Simulation summary

Q: What does a collision-limit estimate on CCSD(T)//PBE0-D3(BJ) give for the gas-phase reaction BeBr2 → BeBr + Br (remark: not checked against measurements)?
A: The upper limit of log10 k∞ (k∞ in s⁻¹) at 200 °C is -35.1, the upper limit of log10 k∞ (k∞ in s⁻¹) at 300 °C is -26.2 and the upper limit of log10 k∞ (k∞ in s⁻¹) at 400 °C is -19.9.

Task: estimate the a collision-limit estimate on r2SCAN-D4//PBE0-D3(BJ) result for the gas-phase reaction GeCl3(OPh) → GeCl3 + OPh (remark: not checked against measurements).
Answer: upper limit of log10 k∞ (k∞ in s⁻¹) at 200 °C -8.2, upper limit of log10 k∞ (k∞ in s⁻¹) at 300 °C -3.3 and upper limit of log10 k∞ (k∞ in s⁻¹) at 400 °C 0.2

Q: What does a collision-limit estimate on ωB97M(2)//PBE0-D3(BJ) give for the gas-phase reaction WO(OMe)4 → WO(OMe)3 + OMe (remark: not checked against measurements)?
A: The upper limit of log10 k∞ (k∞ in s⁻¹) at 200 °C is -21.5, the upper limit of log10 k∞ (k∞ in s⁻¹) at 300 °C is -14.4 and the upper limit of log10 k∞ (k∞ in s⁻¹) at 400 °C is -9.4.

Q: What does a collision-limit estimate on CCSD(T)//PBE0-D3(BJ) give for the gas-phase reaction ReH(CO)5 → ReH(CO)4 + CO (remark: not checked against measurements)?
A: The upper limit of log10 k∞ (k∞ in s⁻¹) at 200 °C is -2.4, the upper limit of log10 k∞ (k∞ in s⁻¹) at 300 °C is 1.3 and the upper limit of log10 k∞ (k∞ in s⁻¹) at 400 °C is 3.9.

Q: What does a collision-limit estimate on r2SCAN-D4//PBE0-D3(BJ) give for the gas-phase reaction B(SH)3 → B(SH)2 + SH (remark: not checked against measurements)?
A: The upper limit of log10 k∞ (k∞ in s⁻¹) at 200 °C is -25.9, the upper limit of log10 k∞ (k∞ in s⁻¹) at 300 °C is -18.2 and the upper limit of log10 k∞ (k∞ in s⁻¹) at 400 °C is -12.9.

Task: estimate the a collision-limit estimate on r2SCAN-D4//PBE0-D3(BJ) result for the gas-phase reaction Hf(OMe)3(OiPr) → Hf(OMe)2(OiPr) + OMe (remark: not checked against measurements).
Answer: upper limit of log10 k∞ (k∞ in s⁻¹) at 200 °C -30.7, upper limit of log10 k∞ (k∞ in s⁻¹) at 300 °C -21.8 and upper limit of log10 k∞ (k∞ in s⁻¹) at 400 °C -15.5

Task: estimate the a collision-limit estimate on CCSD(T)//PBE0-D3(BJ) result for the gas-phase reaction [Ag(OMe)]2 → 2 Ag(OMe) (remark: not checked against measurements).
Answer: upper limit of log10 k∞ (k∞ in s⁻¹) at 200 °C -1.5, upper limit of log10 k∞ (k∞ in s⁻¹) at 300 °C 1.9 and upper limit of log10 k∞ (k∞ in s⁻¹) at 400 °C 4.3

Q: What does a collision-limit estimate on ωB97M(2)//PBE0-D3(BJ) give for the gas-phase reaction SnH2I2 → SnHI2 + H (remark: not checked against measurements)?
A: The upper limit of log10 k∞ (k∞ in s⁻¹) at 200 °C is -15.1, the upper limit of log10 k∞ (k∞ in s⁻¹) at 300 °C is -9.5 and the upper limit of log10 k∞ (k∞ in s⁻¹) at 400 °C is -5.6.

Task: estimate the a collision-limit estimate on ωB97M(2)//PBE0-D3(BJ) result for the gas-phase reaction Zr(NEt2)(OMe)3 → Zr(NEt2)(OMe)2 + OMe (remark: not checked against measurements).
Answer: upper limit of log10 k∞ (k∞ in s⁻¹) at 200 °C -32.5, upper limit of log10 k∞ (k∞ in s⁻¹) at 300 °C -23.4 and upper limit of log10 k∞ (k∞ in s⁻¹) at 400 °C -17.0

Task: estimate the a collision-limit estimate on PBE0-D3(BJ) result for the gas-phase reaction La(NEtMe)3 → La(NEtMe)2 + NEtMe (remark: not checked against measurements).
Answer: upper limit of log10 k∞ (k∞ in s⁻¹) at 200 °C -14.8, upper limit of log10 k∞ (k∞ in s⁻¹) at 300 °C -8.7 and upper limit of log10 k∞ (k∞ in s⁻¹) at 400 °C -4.4

Q: What does a collision-limit estimate on r2SCAN-D4//PBE0-D3(BJ) give for the gas-phase reaction V(NtBu)H3 → V(NtBu)H2 + H (remark: not checked against measurements)?
A: The upper limit of log10 k∞ (k∞ in s⁻¹) at 200 °C is -9.1, the upper limit of log10 k∞ (k∞ in s⁻¹) at 300 °C is -4.4 and the upper limit of log10 k∞ (k∞ in s⁻¹) at 400 °C is -1.2.

Task: estimate the a collision-limit estimate on ωB97M-V//PBE0-D3(BJ) result for the gas-phase reaction La(thd)3 → La(thd)2 + thd (thd: 2,2,6,6-tetramethyl-3,5-heptanedionato) (remark: not checked against measurements; the functionals disagree widely).
Answer: upper limit of log10 k∞ (k∞ in s⁻¹) at 200 °C -35.9, upper limit of log10 k∞ (k∞ in s⁻¹) at 300 °C -25.7 and upper limit of log10 k∞ (k∞ in s⁻¹) at 400 °C -18.6

Q: What does a collision-limit estimate on ωB97M-V//PBE0-D3(BJ) give for the gas-phase reaction Ti(NMe2)3(hfac) → Ti(NMe2)3 + hfac (hfac: hexafluoroacetylacetonato) (remark: not checked against measurements)?
A: The upper limit of log10 k∞ (k∞ in s⁻¹) at 200 °C is -28.2, the upper limit of log10 k∞ (k∞ in s⁻¹) at 300 °C is -19.5 and the upper limit of log10 k∞ (k∞ in s⁻¹) at 400 °C is -13.4.

Task: estimate the a collision-limit estimate on r2SCAN-D4//PBE0-D3(BJ) result for the gas-phase reaction InMe2Br → InMeBr + Me (remark: not checked against measurements).
Answer: upper limit of log10 k∞ (k∞ in s⁻¹) at 200 °C -7.3, upper limit of log10 k∞ (k∞ in s⁻¹) at 300 °C -2.8 and upper limit of log10 k∞ (k∞ in s⁻¹) at 400 °C 0.3

Task: estimate the a collision-limit estimate on r2SCAN-D4//PBE0-D3(BJ) result for the gas-phase reaction SeMe(iBu) → SeMe + iBu (remark: not checked against measurements).
Answer: upper limit of log10 k∞ (k∞ in s⁻¹) at 200 °C -7.2, upper limit of log10 k∞ (k∞ in s⁻¹) at 300 °C -2.6 and upper limit of log10 k∞ (k∞ in s⁻¹) at 400 °C 0.6

Q: What does a collision-limit estimate on CCSD(T)//PBE0-D3(BJ) give for the gas-phase reaction SnEt2 → SnEt + Et (remark: not checked against measurements)?
A: The upper limit of log10 k∞ (k∞ in s⁻¹) at 200 °C is -3.9, the upper limit of log10 k∞ (k∞ in s⁻¹) at 300 °C is 0.2 and the upper limit of log10 k∞ (k∞ in s⁻¹) at 400 °C is 3.1.

Q: What does a collision-limit estimate on ωB97M(2)//PBE0-D3(BJ) give for the gas-phase reaction GeF → Ge + F (remark: not checked against measurements)?
A: The upper limit of log10 k∞ (k∞ in s⁻¹) at 200 °C is -41.0, the upper limit of log10 k∞ (k∞ in s⁻¹) at 300 °C is -31.2 and the upper limit of log10 k∞ (k∞ in s⁻¹) at 400 °C is -24.3.

Q: What does a collision-limit estimate on ωB97M(2)//PBE0-D3(BJ) give for the gas-phase reaction ZnCl2 → ZnCl + Cl (remark: not checked against measurements)?
A: The upper limit of log10 k∞ (k∞ in s⁻¹) at 200 °C is -30.2, the upper limit of log10 k∞ (k∞ in s⁻¹) at 300 °C is -22.0 and the upper limit of log10 k∞ (k∞ in s⁻¹) at 400 °C is -16.2.

Q: What does a collision-limit estimate on CCSD(T)//PBE0-D3(BJ) give for the gas-phase reaction Mn(allyl)2 → Mn(allyl) + allyl (remark: not checked against measurements; a ground state's spin is unsure; a large T1 diagnostic; the program warned about an electronic state)?
A: The upper limit of log10 k∞ (k∞ in s⁻¹) at 200 °C is -3.9, the upper limit of log10 k∞ (k∞ in s⁻¹) at 300 °C is 0.2 and the upper limit of log10 k∞ (k∞ in s⁻¹) at 400 °C is 3.1.

Q: What does a collision-limit estimate on r2SCAN-D4//PBE0-D3(BJ) give for the gas-phase reaction IrCp(CO)(NH3) → IrCp(NH3) + CO (remark: not checked against measurements)?
A: The upper limit of log10 k∞ (k∞ in s⁻¹) at 200 °C is -14.0, the upper limit of log10 k∞ (k∞ in s⁻¹) at 300 °C is -8.3 and the upper limit of log10 k∞ (k∞ in s⁻¹) at 400 °C is -4.2.

Q: What does a collision-limit estimate on ωB97M(2)//PBE0-D3(BJ) give for the gas-phase reaction NBr → N + Br (remark: not checked against measurements)?
A: The upper limit of log10 k∞ (k∞ in s⁻¹) at 200 °C is -7.0, the upper limit of log10 k∞ (k∞ in s⁻¹) at 300 °C is -3.2 and the upper limit of log10 k∞ (k∞ in s⁻¹) at 400 °C is -0.5.

Q: What does a collision-limit estimate on r2SCAN-D4//PBE0-D3(BJ) give for the gas-phase reaction MoCp(CO)2(NO) → MoCp(CO)(NO) + CO (remark: not checked against measurements; a ground state's spin is unsure)?
A: The upper limit of log10 k∞ (k∞ in s⁻¹) at 200 °C is -8.0, the upper limit of log10 k∞ (k∞ in s⁻¹) at 300 °C is -3.5 and the upper limit of log10 k∞ (k∞ in s⁻¹) at 400 °C is -0.2.

Task: estimate the a collision-limit estimate on ωB97M(2)//PBE0-D3(BJ) result for the gas-phase reaction PdMe2(PMe3)2 → PdMe2(PMe3) + PMe3 (remark: not checked against measurements).
Answer: upper limit of log10 k∞ (k∞ in s⁻¹) at 200 °C 3.2, upper limit of log10 k∞ (k∞ in s⁻¹) at 300 °C 6.1 and upper limit of log10 k∞ (k∞ in s⁻¹) at 400 °C 8.1

Q: What does a collision-limit estimate on ωB97M(2)//PBE0-D3(BJ) give for the gas-phase reaction Mo(NtBu)2(OH)2 → Mo(NtBu)2(OH) + OH (remark: not checked against measurements)?
A: The upper limit of log10 k∞ (k∞ in s⁻¹) at 200 °C is -28.5, the upper limit of log10 k∞ (k∞ in s⁻¹) at 300 °C is -20.3 and the upper limit of log10 k∞ (k∞ in s⁻¹) at 400 °C is -14.5.